| Formula | System | Theory | Remark | +3/+2 trap level above the ZnO valence band edge [eV] | +2/+1 trap level above the ZnO valence band edge [eV] |
|---|---|---|---|---|---|
| N on O's site with added H near the interface of amorphous Al2O3 on ZnO(11-20) | in the ZnO, 2.3 Å away from interface 1 | r2SCAN | one site in one model; one charge is only metastable; the passivant doesn't stay bonded at the defect; the same calculation in HSE06 missed its lab check | -0.29 | -0.14 |